Calculated properties

r²SCAN ΔSCF on r²SCAN+rVV10 geometries run on hydroxylated monoclinic HfO2(-111), with 2.3 terminal OH and 2.3 bridging OH per nm², surface Hf atom (bonded to 6 O, and to F of the adsorbate; 1.5 Å below the adsorbate-free surface's top heavy atom; one of 2 alike) beside reacted XeF2 (split into Xe (on Hf) and 2 × F (on Hf)), coverage 0.76 per nm² (remark: its lab check passed, but had no case like this; its calibration, in a metal, may not carry over; other products may be lower; less sure for a transition metal in a compound) finished: Hf 4f7/2 core ionization energy (relative to the vacuum level of the surface with no adsorbate, calibrated using one experimental peak) = 21.35 eV
r²SCAN ΔSCF on r²SCAN+rVV10 geometries run on (101) surface of α-cristobalite SiO2 with a single-silanol density of 4.9 nm⁻², Hf atom (in C12H34HfN4; bonded to 4 N, and to O of the surface) of reacted Hf(NEtMe)4 (turned into C12H34HfN4 (with H2 from the slab, on O)), coverage 0.61 per nm² (remark: its lab check passed, but had no case like this; its calibration, in a metal, may not carry over; other products may be lower; less sure for a transition metal in a compound) finished: Hf 4f7/2 core ionization energy (relative to the vacuum level of the surface with no adsorbate, calibrated using one experimental peak) = 21.90 eV